[B3LYP-D4/C-PCM with no outer waters] aqueous [Zn(C₂H₇O₇P₂)(H₂O)₄]⁺ ion, octahedral, singlet, ligand bound by 2 phosphoryl O, protonated at alcohol O and phosphoryl O ×3; ligand, in any protonation state: 1-hydroxyethane-1,1-diphosphonate: max. harmonic vib. freq. = 3823 cm⁻¹
[HSE06 (partly with r²SCAN force constants) + T-matrix and Boltzmann transport] ZnInGaO4 (R3m), Zr on Zn's site, ordered model, charge +2, no free-carrier scattering, averaged over directions (remark: the same calculation in r2SCAN missed its lab check on dopants that give free carriers; the defect's scattering is probably a little low; the real, disordered material conducts heat much less well): defect concentration giving ΔκL/κL,0 = −10% at 300 K = 7.9e+19 cm⁻³
[PBE0-D3(BJ)//ωB97X-D3(BJ)] dissociative (e,2e) reaction of gas-phase SO₂F₂ leading to neutral SO₂F and the F⁺ ion (remark: not checked against measurements): thermodynamic threshold energy at 0 K = 21.80 eV
[r²SCAN] amorphous In-Ga-Zn oxide (In:Ga:Zn = 2:1:2), Zn atom (bonded to 4 O; 3.28 Å from the defect) at interstitial H (charge -1; as a hydroxyl; nearest metals Zn at 2.6 Å, In at 2.7 Å, In at 2.7 Å, In at 2.8 Å and Zn at 3.0 Å) (remark: such values missed their lab check; a learned potential made the glass; metals trap two of the electrons, and in HSE06 such forms are almost never as stable as charge +1; includes a lasting rearrangement of the glass): nuclear quadrupole coupling constant C_Q of ⁶⁷Zn = 31.4 MHz, asymmetry parameter of the nuclear quadrupole interaction = 0.48
[r²SCAN+rVV10] amorphous SiO₂ surface with 4.1 OH groups per nm², gain peak (mostly the Si-O stretch of OH bonded to Si; the lower in wavenumber of 2 such) in the infrared difference spectrum (after less before, reacting groups only, field normal to the surface, 20 cm-1 line width) of the step O-SiHCl2* + H2O → O-SiHCl(OH)* + HCl (earlier: SiHCl3 binds at O-H and loses Cl as HCl), simulation cell of 1.5 nm² (remark: not checked against measurements; one small patch, and a learned potential made the glass; the product may have lower forms): increase in infrared intensity per cell (equivalent single line of the same height) = 4.3 km/mol
[r²SCAN+rVV10] Pd_3 on TiN(111):NH, with NH in all sites of the next N layer, most stable of the structures adsorbed flat (remark: a lower flat form between the capping groups may have been missed; an idealized termination): minimum Pd-Pd interatomic distance in the cluster = 2.52 Å, distance to the nearest surface H atom = 1.93 Å, net Bader charge of the cluster = -0.36 e, cluster net spin magnetic moment from Hirshfeld analysis = 1.2 μ_B, cluster adhesion energy referenced to the unrelaxed gas-phase cluster in its supported shape (positive means bound) = 2.00 eV
[RPBE//rev-vdW-DF2] dissociation of adsorbed CHOH into adsorbed HCO and an adsorbed H atom on Si-terminated IrSi(011) (axes b < a < c): activation energy (Ea) relative to the adsorbed reactant state = 0.72 eV
[r²SCAN+rVV10] a free-standing (001) film of 8 cation layers cut from monoclinic (P21/c) Hf0.5Zr0.5O2, Hf and Zr in alternate planes, in-plane lattice relaxed, with areas as cut, bare (remark: not checked against measurements): average net cation charge from Bader analysis in cation layer 7, counted from the termination with the higher vacuum level = 2.66 e, average net cation charge from Bader analysis in cation layer 8, counted from the termination with the higher vacuum level = 2.60 e
[RPBE//rev-vdW-DF2] reaction Mo((CH3)3CN)2(N(CH3)2)* → Mo((CH3)3CN)2* + N(CH3)2* on Mo/N-terminated β-Mo2N(001) (remark: this method puts whole depositions too far uphill; the program warned about an electronic state): reaction energy for separately adsorbed reactants and products = -0.28 eV
[PBEsol] tungsten silicide (I4/mmm), nickel substituting for tungsten (NiW) (remark: not checked against measurements): ΔEf relative to the most stable Ni site (W-rich limit set by E_f = 0 for a native defect) = 4.47 eV, ΔEf relative to the most stable Ni site (Si-rich limit set by E_f = 0 for a native defect) = 0.00 eV, formation energy above that of the most favorable Ni site, for chemical potentials at the middle of their allowed range = 0.52 eV
[r²SCAN-D4//PBE0-D3(BJ)] gas-phase reaction BHF2 → BF2 + H (remark: not checked against measurements): enthalpy of reaction at 298 K = 431.7 kJ/mol
[r²SCAN+rVV10] coherently strained W on Mg(0001): smaller principal misfit strain relative to its own bcc (110) plane (tensile positive) = 0.5 %, higher principal coherency strain in the film, against its own bcc (110) (positive if tensile) = 23.1 %, epitaxial strain relative to fcc (111) at the same volume per atom (positive = tensile) = 12.8 %
[a mean-field microkinetic model on RPBE//rev-vdW-DF2 (worse than guessing on published processes)] thermal ALD of NiAl on Al/Ni-terminated NiAl(110) using NiCl₂, AlCl₃ and H₂ in sequence, doses: 10 Pa for 2 s then 100 Pa for 10 s then 100 Pa for 10 s, with 5 s purges (remark: this model missed its lab check; growth from the precursor alone may be false; no growth of NiAl; that may be false, as this functional puts deposition too far uphill; not yet steady): net growth per cycle (GPC) of Al at 100 °C = 0.00 atoms/nm², net growth per cycle (GPC) of Ni at 100 °C = 0.055 atoms/nm²
[scalar-relativistic ωB97M-V] an isolated pair of neutral H and Al atoms, lowest electronic state found, classical scattering by the repulsive part of the potential, by centre-of-mass energy (remark: not checked against measurements): transport cross section at 100 eV = 0.641 Å², transport cross section at 300 eV = 0.226 Å², transport cross section at 1000 eV = 0.0631 Å²
[B2GP-PLYP-D3(BJ)//ωB97X-D3(BJ)] the gas-phase ion-pair formation e⁻ + MnH(CO)2 → Mn(CO)2⁺ + H⁻ + e⁻ (remark: not checked against measurements; a ground state's spin is unsure; spin-contaminated): thermodynamic threshold energy at 0 K = 8.02 eV
[r²SCAN ΔSCF on r²SCAN+rVV10 geometries] β-Si₃N₄(0001) slab terminated by 6.0 NH₂ and 6.0 NH per square nanometer of surface, surface N atom (bonded to 2 H and Si, and to O of the adsorbate; level with the adsorbate-free surface's top heavy atom) beside adsorbed atomic O, adsorbate coverage of 0.67 per nm² (remark: its lab check passed, but had no case like this; at best metastable, as a reacted form is lower): N 1s core-level binding energy (CLBE, from the surface's pre-adsorption vacuum level, aligned to one measured peak) = 405.57 eV, N 1s binding energy shift relative to the substrate peak = 5.15 eV, N 1s XPS shift due to initial-state effects, measured from the substrate's own peak = 4.27 eV, final-state component of the N 1s CLS (referenced to the substrate line) = 0.88 eV
[rev-vdW-DF2//r²SCAN+rVV10] otherwise H-covered Si(001)-2×1, with one C atom in the nearest like top site that isn't bonded to the site, reaction Si2H6(g) → SiH3* + SiH3* (dissociative adsorption) at the two atoms of one dimer (bare Si and bare Si), 2.36 nm² cell (remark: r2SCAN+rVV10 missed its lab check on barriers): activation barrier from the adsorbed state = 0.39 eV, ETS − E(separated reactants) = 0.00 eV, reverse activation energy = 2.46 eV, maximum uphill energy along the reaction pathway, from any state to any later one = 0.39 eV
[RPBE//r²SCAN+rVV10] Si(100)-(2×1), with one F on each dimer atom, etch step (*Si)2CF2 + HF(g) → (*Si)CHF2 + *SiF (HF breaking the C-Si back bond; once the site has reacted with 1 F2; C in place of the reacting Si atom), 1.18 nm² cell (remark: r2SCAN+rVV10 missed its lab check on barriers): energy barrier from the adsorbed reactants to the transition state = 2.01 eV, energy of the transition state with respect to the infinitely separated reactants = 2.12 eV, reverse activation energy = 2.83 eV, largest energy rise from any state to a later one on the reaction profile (overall barrier) = 2.12 eV
[r²SCAN+rVV10] hydroxylated α-Al₂O₃(0001) with 15.3 bridge-bonded OH per nm², after HCl adsorption of 2.9 per nm², cell area 1.37 nm²: mean Bader charge before modification of surface O bonded to 1 H of the added atoms = -1.50 e, mean Bader charge of surface O bonded to 1 added H, after modification = -1.42 e, ⟨d(O–Al)⟩ of the intact back bonds before modification for surface O bonded to 1 of the added H atoms = 1.871 Å, mean O–Al back-bond length after modification, intact back bonds of surface O bonded to 1 added H = 1.975 Å
[r²SCAN-D4//ωB97X-D3(BJ)] the gas-phase dissociative electron attachment e⁻ + TiCp(OH)2 → TiCp(OH) + OH⁻ (remark: not checked against measurements): thermodynamic threshold energy at 0 K = 3.29 eV
[HSE06 on r²SCAN geometries] amorphous indium gallium zinc oxide with an atomic ratio of In:Ga:Zn = 1:3:2, H atom (neighbours Ga at 1.64 Å (which has 3 O), Ga at 1.97 Å (3 O); nearest O at 2.78 and 2.81 Å) at an O vacancy holding one H (charge 0; as H on metal; the missing O was bonded to 3 Ga; nearest metals Ga at 1.8 Å, Ga at 1.8 Å, Ga at 2.0 Å, Ga at 3.5 Å and Zn at 3.5 Å) (remark: a learned potential made the glass; it may ionize in a larger cell; this form is never the stable one in HSE06): local s spin magnetization inside the PAW sphere = 0.020 electrons
[HSE06 on r²SCAN+rVV10 geometries] Ge-substituted ZrO₂ in the antipolar orthorhombic Pbca structure (6.25% of cation sites) with uncompensated vacancies on 1.56% of the O sublattice, fully relaxed, single Zr₃₀Ge₂O₆₃ SQS (remark: not checked against measurements): energy referenced to the polar Pca21 structure = 4.4 meV per formula unit
[CCSD(T)//ωB97X-D3(BJ)] the gas-phase ion-pair formation e⁻ + MnS2 → MnS⁺ + S⁻ + e⁻ (remark: not checked against measurements): thermodynamic threshold energy at 0 K = 8.87 eV
[rev-vdW-DF2 with spin-orbit coupling] a bilayer of α-In2Se3 (fourfold side up) on α-In2Se3 (fourfold side down) in AbBcA BaCcB stacking, at -1% biaxial strain, sites lettered from the bottom, anions in capitals (remark: not checked against measurements; a layer's own planes slip at some shifts, so it may keep its form only by symmetry): change in average atomic-site electrostatic potential from the bottom layer to the top layer = 31.6 mV
[r²SCAN] amorphous Ga-Zn oxide (Ga:Zn = 1:5), O atom (bonded to 4 Zn; 3.87 Å from the defect) at an O vacancy holding two H (charge +2; as one H on metal and a hydroxyl; the missing O was bonded to 2 Ga and 1 Zn; nearest metals Ga at 1.4 Å, Zn at 1.9 Å, Ga at 2.3 Å, Zn at 3.6 Å and Zn at 3.6 Å) (remark: such values missed their lab check; a learned potential made the glass; includes a lasting rearrangement of the glass): nuclear quadrupole coupling constant C_Q of ¹⁷O = 3.40 MHz, asymmetry parameter of the nuclear quadrupole interaction = 0.29
[harmonic transition-state theory on optB88-vdW//rev-vdW-DF2] CH₃CH(ads) → CH₂CH(ads) + H(ads) on Al-terminated θ-phase CuAl₂(001) (remark: the same calculation in rev-vdW-DF2 missed its lab check on barriers): lg(k_fwd/s⁻¹) at 200 °C = -1.8, lg(k_fwd/s⁻¹) at 300 °C = 0.7, lg(k_fwd/s⁻¹) at 400 °C = 2.4, 300 °C reverse rate constant per site at unit coverages, log10(k/s⁻¹) = 1.2
[r²SCAN] 6.25 cat.% Gd + 3.12 cat.% Ce co-doped tetragonal ZrO₂ (P42/nmc) with compensating O vacancies on 1.56% of O sites, fully relaxed, single Zr₂₉Gd₂CeO₆₃ SQS (remark: not checked against measurements): tr(ε∞)/3 = 5.09
[ωB97X-D3(BJ)] reactant complex of the gas-phase ligand exchange Si(CH3)3(N(CH3)2) + BH3 → SiH(CH3)2(N(CH3)2) + BH2CH3, multiplicity = 1: S_rel (298 K, 1 bar, separated reactants as zero) = -174.9 J/(mol K), N–B distance for the extra bond between the two reactants = 1.64 Å, Mayer bond order for the additional inter-reactant N-B bond = 0.69, total Hirshfeld charge of the reactant 1 fragment = 0.39 e
[CCSD(T)//ωB97X-D3(BJ)] the gas-phase ion-pair formation e⁻ + OsO3F → OsO3⁺ + F⁻ + e⁻ (remark: not checked against measurements; some of this molecule's thresholds have a large triples correction): thermodynamic threshold energy at 0 K = 10.31 eV
[HSE06] substitutional defect Ge_Mo in an unsupported 2H-MoTe₂ sheet one monolayer thick (remark: such sites, shapes and spins missed their lab check): nearest-neighbor Ge–Te distance in charge state +1 = 2.67 Å, q_Bader(Ge), charge state +1 = 0.31 e, nearest-neighbor Ge–Te distance in charge state 0 = 2.67 Å, q_Bader(Ge), charge state 0 = 0.37 e, nearest-neighbor Ge–Te distance in charge state -1 = 2.69 Å, q_Bader(Ge), charge state -1 = 0.37 e
[PBE0-D3(BJ)] gaseous MoOBr4: dipole moment = 0.30 D, HOMO level = -7.97 eV, theoretical HOMO–LUMO gap = 2.43 eV, ZPE correction to the electronic energy = 18.4 kJ/mol, standard-state entropy at 298 K = 423 J/(mol K), harmonic frequency of the strongest IR band = 306 cm⁻¹
[r²SCAN] Sr-doped antipolar orthorhombic Pbca HfO₂ with 6.25% Sr on the cation sites and 3.12% charge-compensating O vacancies on the O sites, fully relaxed, single Hf₃₀Sr₂O₆₂ SQS (remark: not checked against measurements): energy referenced to the polar Pca21 structure = -23.8 meV per formula unit